Within PBEsol on rescaled r2SCAN geometries, a free-standing (111) nanofilm (thickness 1.12 nm) of IrAl in #221 (13 atomic layers, both faces Al-terminated) (remark: this method missed its lab check on elements' work functions) is found to have a Φ of 4.73 eV.